RPBE at r²SCAN's lattice predicts that aluminum incorporated on the indium sublattice in c-In2O3 (q = +1, point group C2) has a mean distance from Al to 6 O neighbours (for the defect's Al) of 1.986 Å.